Relaxed structures from a DFT study of the aqueous cleavage of the Ge-Si bond of GeH3-SiH3 (a cluster model of SiGe) by water (helped by NH3); 3 further explicit waters

They can include metastable forms and fragments. Learned potentials proposed many of the starting structures.

The reactants' complex (1 Ge, 17 H, 1 N, 4 O and 1 Si atoms, singlet), relaxed in B3LYP-D4 in a continuum of water:
24
pbc="F F F"
Ge -2.18 0.348 1.832
Si -0.085 1.474 1.615
O 0.567 -2.234 0.39
N -1.645 0.989 -2.087
O 2.953 -1.122 1.156
O 0.314 -0.878 -1.968
O 2.888 0.104 -1.407
H -2.745 0.522 3.257
H -3.21 0.912 0.833
H -2.035 -1.165 1.562
H 0.917 0.885 2.541
H 0.43 1.372 0.229
H -0.251 2.912 1.956
H -0.213 -2.053 0.937
H 0.399 -1.756 -0.461
H -2.135 1.024 -2.984
H -1.256 1.921 -1.928
H -2.358 0.845 -1.367
H 2.798 -0.478 1.863
H 2.066 -1.526 0.982
H 0.222 -1.443 -2.75
H -0.432 -0.19 -2.031
H 1.992 -0.202 -1.668
H 3 -0.261 -0.502

The products' complex (1 Ge, 17 H, 1 N, 4 O and 1 Si atoms, singlet), relaxed in B3LYP-D4 in a continuum of water:
24
pbc="F F F"
Ge 0.597 1.871 1.003
Si -3.098 0.953 -0.888
O -1.343 -2.367 -1.391
N 3.458 -0.636 1.033
O 0.958 0.169 0.454
O -0.746 -1.773 1.311
O 0.535 -0.404 -2.168
H -0.279 1.77 2.263
H 1.945 2.553 1.289
H -0.158 2.531 -0.16
H -2.416 0.495 0.345
H -3.71 2.283 -0.644
H -2.119 1.062 -1.995
H -0.724 -1.707 -1.772
H -1.225 -2.242 -0.424
H 3.595 -1.619 0.786
H 4.164 -0.103 0.519
H 3.689 -0.548 2.026
H -4.162 -0.014 -1.257
H 1.908 -0.122 0.689
H -0.13 -1.041 1.044
H -1.501 -1.32 1.716
H 0.706 -0.141 -1.227
H 0.058 0.349 -2.55

An intermediate (1 Ge, 17 H, 1 N, 4 O and 1 Si atoms, singlet), relaxed in B3LYP-D4 in a continuum of water:
24
pbc="F F F"
Ge 2.607 1.6 1.343
Si 1.199 -1.213 -1.824
O -0.438 -0.771 2.371
N -2.41 0.044 -1.192
O 1.068 0.805 0.755
O -1.165 2.189 0.119
O -1.562 -2.181 0.305
H 2.146 2.443 2.537
H 3.589 0.49 1.753
H 3.166 2.459 0.197
H 2.277 -1.718 -2.778
H 0.653 -2.595 -1.436
H 0.132 -0.915 -2.879
H 0.168 -0.189 1.844
H 0.146 -1.293 2.942
H -2.05 -0.055 -2.148
H -2.151 -0.81 -0.637
H -1.981 0.892 -0.744
H 1.22 0.214 -0.06
H -3.43 0.144 -1.227
H -0.303 1.755 0.357
H -0.925 2.928 -0.46
H -0.805 -2.486 -0.228
H -1.15 -1.736 1.089
